Computed values

formula; case; functional; remark; V d-band center (majority spin, in the conduction band) relative to the valence band maximum [eV]; E_min(V d, majority spin, CB) − E_VBM [eV]; top of the vanadium d level, majority spin, in the conduction band, above the valence band edge [eV]; occupation of the V d level in the conduction band in the majority-spin channel [%]; PDOS weight on V of the majority-spin V-d conduction-band level [%]
2H-phase WSe2 (P63/mmc) with 12.5% substitution of V for W (dopant density 2.0×10²¹ cm⁻³); bulk layered crystal, periodic array of neutral dopants, at the undoped r2SCAN+rVV10 lattice, no spin-orbit coupling; LAK on r2SCAN+rVV10 geometries; not checked against measurements; 1.59; 0.91; 2.73; 0.0; 46